Computed values

According to r²SCAN+U, LiNi₂AlO₄ in Cmmm has a calculated band gap of 3.63 eV.